First-principles data

1. Ta₃Nb₄C₇ (space group R3̄m): PET-MAD-S 1.6 (machine-learned potential) formation energy per atom -0.72 eV per atom
2. DyY3Ni2Ge6 (space group P6/mmm): PBEsol formation energy per atom -0.81 eV per atom
3. VCr₇ (space group I4/mmm): PET-OMat-S (machine-learned potential) formation energy per atom -0.03 eV per atom
4. Pb₈Se₃Te₂S₃ (space group P2/m): PET-MAD-S 1.6 (machine-learned potential) formation energy per atom -0.61 eV per atom
5. Y₄Ag (space group I4/mmm): r2SCAN formation energy per atom -0.10 eV per atom
6. Ca₃PdIn₃Sn₂ (space group P6̄2m): rev-vdW-DF2 (remark: doubtful: it includes the strain energy of another functional's geometry) formation energy per atom -0.59 eV per atom
7. Zr6Ti12O (space group R-3m): GAM (remark: doubtful: it includes the strain energy of another functional's geometry) formation energy per atom -0.19 eV per atom
8. IrNi7GeSi7 (space group Pm): r2SCAN formation energy per atom -0.48 eV per atom
9. BaCa₂MgSn₂O₈ (space group P3̄): HSE06 formation energy per atom -2.33 eV per atom
10. CsAlSe₂ (space group C2/c): PBEsol formation energy per atom -1.17 eV per atom
11. RuPdPtO₆ (space group P312): r2SCAN+rVV10 formation energy per atom -0.65 eV per atom
12. Fe₃Pt₅CoNi (space group Pm): r2SCAN formation energy per atom -0.30 eV per atom
13. Na₂IrO₄ (space group C2/m): vdW-DF-cx (remark: doubtful: it includes the strain energy of another functional's geometry) formation energy per atom -1.30 eV per atom
14. Cu₃AgAl₄O₈ (space group R3̄m): PBEsol formation energy per atom -2.08 eV per atom
15. Zn2SnSiAs4 (space group P1): HSE06 (remark: doubtful: it includes the strain energy of another functional's geometry) formation energy per atom -0.23 eV per atom
16. Ti₃Cu₂ (space group I4/mmm): LDA (remark: doubtful: it includes the strain energy of another functional's geometry) formation energy per atom -0.08 eV per atom
17. Hf3Zr2S8Te2 (space group Cm), sheet, 1 layer: optPBE-vdW (remark: doubtful: it includes the strain energy of another functional's geometry) formation energy per atom -1.49 eV per atom
18. KLi7O4 (space group P-43m): RPA@r2SCAN formation energy per atom -1.71 eV per atom
19. Ti₂TaC₂N (space group P3̄m1): WC (remark: doubtful: it includes the strain energy of another functional's geometry) formation energy per atom -1.33 eV per atom
20. Fe4As4Sb3P (space group Cm): HSE06 (remark: doubtful: it includes the strain energy of another functional's geometry) formation energy per atom 0.14 eV per atom
21. BaZn₂ (space group Imma): OFR2 (remark: doubtful: it includes the strain energy of another functional's geometry) formation energy per atom -0.20 eV per atom
22. YZn2Sn2 (space group Cmcm): optPBE-vdW (remark: doubtful: it includes the strain energy of another functional's geometry) formation energy per atom -0.34 eV per atom
23. TeP₂O₆Cl₂ (space group P3̄): r2SCAN+D3(BJ) formation energy per atom -1.69 eV per atom
24. Pd5PtCu4 (space group P2/m): PET-OMat-S (machine-learned potential) formation energy per atom -0.05 eV per atom
25. ThOHCl (space group R3̄m): TM (remark: doubtful: it includes the strain energy of another functional's geometry) formation energy per atom -2.46 eV per atom
26. Zr4MoGa3 (space group I4/mcm): HSE06 formation energy per atom -0.52 eV per atom
27. Fe6Co2PdPtNi6 (space group Fmm2): PET-OMat-S (machine-learned potential) formation energy per atom -0.06 eV per atom
28. Ba₂HfSe₄ (space group I4/mmm): PBEsol formation energy per atom -1.76 eV per atom
29. Y₃CTe (space group Cmcm): HSE06 (remark: doubtful: it includes the strain energy of another functional's geometry) formation energy per atom -0.91 eV per atom
30. HfPt7 (space group I4/mmm): PBEsol formation energy per atom -0.56 eV per atom
31. TiW₄Si₁₀ (space group I4/mmm): rev-vdW-DF2 formation energy per atom -0.26 eV per atom
32. ordered LaGa₀.₈Al₀.₂ (space group P4/mmm): PBEsol formation energy per atom -0.52 eV per atom